{"compound": "Zr₂Al₂O₇ glass", "system": "reaction Al-O + H2O → Al-OH + H-O of one molecule with one Al-O bond, at one 1.79 Å bond picked for a low product, with the attacked Al bonded to 4 O, and the leaving O to 2 Al and 1 Zr at angles of 112° and 135° to the bond, before the molecule comes", "method": "r²SCAN+rVV10", "remark": "a learned potential made the glass", "Bader charge of the attacked Al [e]": 2.48, "Bader charge of the leaving O [e]": -1.62}
{"compound": "Al₂O₃ glass", "system": "reaction Al-O + CH3OH → Al-OCH3 + H-O of one molecule with one Al-O bond, at one 1.81 Å bond picked as typical, with the attacked Al bonded to 4 O, and the leaving O to 4 Al at angles of 105°, 106° and 109° to the bond, with the molecule beside it, before it reacts", "method": "r²SCAN+rVV10", "remark": "a learned potential made the glass; other bonds change too", "Bader charge of the attacked Al [e]": 2.48, "Bader charge of the leaving O [e]": -1.70, "Bader charge of the molecule's O [e]": -1.28, "Bader charge of the transferred H [e]": 0.65}
{"compound": "amorphous AlN", "system": "reaction Al-N + HBr → Al-Br + H-N of one molecule with one Al-N bond, at one 1.87 Å bond picked as typical, with the attacked Al bonded to 4 N, and the leaving N to 3 Al at angles of 110° and 114° to the bond, in the product", "method": "r²SCAN+rVV10", "remark": "a learned potential made the glass; other bonds change too; the molecule falls apart with no barrier; the attacked bond doesn't fully break", "Bader charge of the attacked Al [e]": 2.42, "Bader charge of the leaving N [e]": -2.02, "Bader charge of the molecule's Br [e]": -0.94, "Bader charge of the transferred H [e]": 0.38}